Computed values

When the etch step (*N)2(*NH)SiF + HCl(g) → (*N)2SiClF···*NH2 (HCl adding across the Si-N back bond (to *NH)) on (0001) surface of β-Si3N4 terminated by F (6.0 nm⁻²) and NH (6.0 nm⁻²) (periodic slab with a lateral area of 1.50 nm²) is calculated with r²SCAN+rVV10 (remark: so low a frequency is only rough), the lower bound on the transition state's imaginary frequency is 140 cm-1.

When the etch step (*Si)3Si(OH) + HCl(g) → (*Si)3SiCl + H2O(g) (HCl replacing OH) on OH/Si(111) at 1 ML coverage (one OH on every topmost Si) (periodic slab with a lateral area of 1.15 nm²) is calculated with r²SCAN+rVV10 (remark: the saddle covers only a later part of the step; so low a frequency is only rough), the lower bound on the transition state's imaginary frequency is 113 cm-1.